dehydrated a-SiO2 (1.4 free OH nm⁻², strained and exposed Si), reaction O-H* + HfCl4 → O-HfCl3* + HCl at a full inhibitor layer of aniline (bound by aniline → C6H6N* + H*; 1.4 per nm²), less one molecule per cell,, A = 1.45 nm², P = 10 Pa | transition-state theory on HSE06-D3(BJ)//r2SCAN+rVV10 (remark: not checked against measurements; one patch of a glass that a learned potential made; the slab has a lower form; with estimated vibrations) | log10 of the site-normalised net rate (s⁻¹) at 150 °C, parallel reactions not considered -1.5 | log10 of the site-normalised net rate (s⁻¹) at 250 °C, parallel reactions not considered 1.2 | log10 of the site-normalised net rate (s⁻¹) at 350 °C, parallel reactions not considered 1.4